DFT results

a 6-atom Cu cluster on Si(100)-(2×1), with one H on each dimer atom, unreacted with the surface by HSE06+D3(BJ)//r2SCAN+rVV10 (remark: the same calculation in r2SCAN+rVV10 missed its lab check; rests on an intact structure that is metastable against reacting with the surface; the flat form isn't level) => energy of the heaped or upright form less the flat-lying form -0.04 eV